With r2SCAN+rVV10, we obtain for orthorhombic antipolar ZrO₂ (space group No. 61, Pbca) containing indium on 6.25% of its cation sites and charge-balancing oxygen vacancies on 1.56% of its O sites (Zr₃₀In₂O₆₃ SQS supercell, one configuration, matched to the polar phase's (111) plane at -2% biaxial strain, own lowest-energy orientation) an effective coordination number of indium of 6.3, a mean bond distance of In to its bonded neighbours of 2.172 angstrom, an effective coordination number of zirconium of 6.7, a mean bond distance of Zr to its bonded neighbours of 2.134 angstrom, an effective coordination number of oxygen of 3.4 and a mean bond distance of O to its bonded neighbours of 2.134 angstrom.